DFT results

| Compound | Symmetry | Theory | Result |
|---|---|---|---|
| AlF₆K₂ | P3̄m1, trigonal | PBEsol | C33 38.56 GPa; C44 11.26 GPa; Poisson's ratio (Voigt–Reuss–Hill average) 0.320; longitudinal wave velocity of the polycrystalline aggregate 3.944 km s⁻¹; shear sound speed (polycrystalline) 2.029 km s⁻¹; Debye temperature ΘD from the average sound velocity 281.3 K |
| Sc2ZnSiO6 | R3 | LDA+U | C33 219.7 GPa; C44 67.41 GPa; Poisson's ratio (Voigt–Reuss–Hill average) 0.314; longitudinal wave velocity of the polycrystalline aggregate 7.694 km s⁻¹; shear sound speed (polycrystalline) 4.008 km s⁻¹; Debye temperature ΘD from the average sound velocity 623.0 K |
| BeCaO₄Zn₂ | I4̄2m, tetragonal | PBE0 | C33 91.92 GPa; C44 86.77 GPa; Poisson's ratio (Voigt–Reuss–Hill average) 0.334; longitudinal wave velocity of the polycrystalline aggregate 5.921 km s⁻¹; shear sound speed (polycrystalline) 2.955 km s⁻¹; Debye temperature ΘD from the average sound velocity 444.6 K |
| NTeZr₂ | P6₃/mmc, hexagonal | PBEsol | C33 270.9 GPa; C44 100.7 GPa; Poisson's ratio (Voigt–Reuss–Hill average) 0.260; longitudinal wave velocity of the polycrystalline aggregate 5.832 km s⁻¹; shear sound speed (polycrystalline) 3.323 km s⁻¹; Debye temperature ΘD from the average sound velocity 426.5 K |
| AlN₂Nb | I4₁/amd, tetragonal | PBEsol | C33 671.0 GPa; C44 147.0 GPa; Poisson's ratio (Voigt–Reuss–Hill average) 0.250; longitudinal wave velocity of the polycrystalline aggregate 9.077 km s⁻¹; shear sound speed (polycrystalline) 5.238 km s⁻¹; Debye temperature ΘD from the average sound velocity 814.9 K |
| In5As2Sb3 | R3m | PBEsol | C33 87.06 GPa; C44 19.62 GPa; Poisson's ratio (Voigt–Reuss–Hill average) 0.298; theoretical Vickers hardness (Hv, empirical model) 3.291 GPa; longitudinal wave velocity of the polycrystalline aggregate 3.665 km s⁻¹; shear sound speed (polycrystalline) 1.964 km s⁻¹ |
| CaMgSb | I4/mmm, tetragonal | PBEsol | C33 98.25 GPa; C44 24.40 GPa; Poisson's ratio (Voigt–Reuss–Hill average) 0.226; longitudinal wave velocity of the polycrystalline aggregate 4.683 km s⁻¹; shear sound speed (polycrystalline) 2.785 km s⁻¹; Debye temperature ΘD from the average sound velocity 309.9 K |
| Co₂GeIn₂ | P3̄m1, trigonal | HSE06 | C33 163.6 GPa; C44 85.54 GPa; Poisson's ratio (Voigt–Reuss–Hill average) 0.304; longitudinal wave velocity of the polycrystalline aggregate 4.866 km s⁻¹; shear sound speed (polycrystalline) 2.582 km s⁻¹; Debye temperature ΘD from the average sound velocity 343.3 K |